Simulation summary

Y8As3I8 (R-3m, #166) was studied in PBE, where its formation enthalpy equals -1.37 eV per atom. As measured, MgMoO4 (C2/m) has a formation enthalpy of -329.9 kcal/mol, or -2.384 eV/atom (298 K). Within r²SCAN+U, magnesium molybdate (P3_121, #152) is found to have a formation enthalpy of -2.33 eV per atom. Within r²SCAN+rVV10, inverse perovskite Ca3SnN is found to have a formation enthalpy of -0.99 eV per atom. Within r²SCAN+rVV10, HgZnSiS4 (I-4) is found to have a formation enthalpy of -0.66 eV per atom. Within PBE, LaPtGe (P63/mmc) is found to have a formation enthalpy of -1.06 eV per atom. Within HSE06, PbYbF4 (I41/amd) is found to have a formation enthalpy of -3.15 eV per atom. Within r2SCAN, ordered GdMg0.5Zn0.5 (Fm-3m, #225) is found to have a formation enthalpy of -0.17 eV per atom. RbGeH3 (Pnma) was studied in r²SCAN+rVV10, where its formation enthalpy equals -0.20 eV per atom. Within r2SCAN, Y3Pd2Si3 (Cmcm, #63) is found to have a formation enthalpy of -1.01 eV per atom. NaMnTe2 (P312, #149) was studied in r2SCAN, where its formation enthalpy equals -0.66 eV per atom. ordered RbMg0.5Hg0.5Br3 (P4/m, #83) was studied in r2SCAN, where its formation enthalpy equals -1.47 eV per atom. Within r2SCAN, CsRu2O5F (Imma, #74) is found to have a formation enthalpy of -1.41 eV per atom. RhMo(OH)6 (R3) was studied in r²SCAN+U+rVV10, where its formation enthalpy equals -1.22 eV per atom. Cs2PdI3Cl (Amm2, #38) was studied in r²SCAN+rVV10, where its formation enthalpy equals -1.26 eV per atom. Ba2SrMoO6 (C2/m, #12) was studied in r2SCAN, where its formation enthalpy equals -2.87 eV per atom. Within r2SCAN, CsNa5S3 (P4/nmm) is found to have a formation enthalpy of -1.28 eV per atom. MnAuF5 (Cm, #8) was studied in r²SCAN+U, where its formation enthalpy equals -1.85 eV per atom. Within PBE, MnRu3C (Pm-3m, #221) is found to have a formation enthalpy of 0.19 eV per atom. Within r2SCAN, SnBi2 (R-3m, #166) is found to have a formation enthalpy of 0.04 eV per atom. Within r2SCAN, Lu2ScGe2 (P4/mbm, #127) is found to have a formation enthalpy of -0.86 eV per atom. Within r2SCAN, MnBi4 (Cmmm, #65) is found to have a formation enthalpy of 0.08 eV per atom. VReBr6 (P4_2/m, #84) was studied in r²SCAN+U+rVV10, where its formation enthalpy equals -0.71 eV per atom. Within r2SCAN, KCu3Co4O12 (Im-3, #204) is found to have a formation enthalpy of -1.01 eV per atom. CuMn(CO3)2 (P2_1/c, #14) was studied in r²SCAN+U, where its formation enthalpy equals -1.55 eV per atom. In experiments on CsI (B2, Pm-3m), the formation enthalpy is -346.6 kJ/mol, or -1.796 eV/atom (298.15 K). caesium iodide (Amm2, #38) was studied in PBE, where its formation enthalpy equals -1.42 eV per atom. Within HSE06, Mg2ZnN2 (R-3m) is found to have a formation enthalpy of -0.51 eV per atom. Pd2Sb (Cmc2_1, #36) was studied in r2SCAN, where its formation enthalpy equals -0.45 eV per atom. Within r2SCAN, Ti2Rh4GaSb (P4/mmm, #123) is found to have a formation enthalpy of -0.83 eV per atom. ScCoSi (Pnma, #62) was studied in r2SCAN, where its formation enthalpy equals -0.79 eV per atom. Experimentally, Cs2ThCl6 (P-3m1) has a formation enthalpy of -508.7 kcal/mol (298 K, solution calorimetry). Cs2ThCl6 (P-3m1) was studied in PBE, where its formation enthalpy equals -2.23 eV per atom. Within r2SCAN, Y7Sc2P (R-3m) is found to have a formation enthalpy of -0.30 eV per atom. Within r²SCAN+D4, Si2NCl7 (P1, #1) is found to have a formation enthalpy of -1.17 eV per atom.